Computed values

La4CuAu2Ge (space group Pmm2) by optB88-vdW (remark: doubtful: it includes the strain energy of another functional's geometry) => energy of mixing from La4Au3Ge and La4Cu3Ge in the Pmm2 structure 5.555 meV/atom